Simulation summary

HSE06 gives Al₄As₃P in Amm2 a calculated max. energy gap near EF of 1.982 eV and a calculated energy gap between occupied and unoccupied states of 1.982 eV.
Measurements on undoped GaN (P63mc) find a band gap of 3.4 eV (bulk). HSE06@PBE gives the neutral N self-interstitial in GaN (36-atom supercell at +3.6% (0001) epitaxial strain) a calculated max. energy gap near EF of 1.518 eV, a calculated energy gap between occupied and unoccupied states of 1.518 eV, a net spin magnetisation per cell of 1 μ_B and a maximum site-projected spin moment of 0.215 μ_B.
PBE0 gives Hf₂O₈TiZr in Pm a calculated max. energy gap near EF of 5.484 eV and a calculated energy gap between occupied and unoccupied states of 5.484 eV.
rSCAN gives HfS₃SeZr in P3m1 a calculated max. energy gap near EF of 0.700 eV and a calculated energy gap between occupied and unoccupied states of 0.700 eV.